Calculated properties

Fe3 O12 P3 Sr1 [Imma, No. 74] by r2SCAN+U → bulk modulus 116 GPa
Ta6Ga2Ge9As [C2] by DFT (r2SCAN) → energy of formation -0.22 eV/atom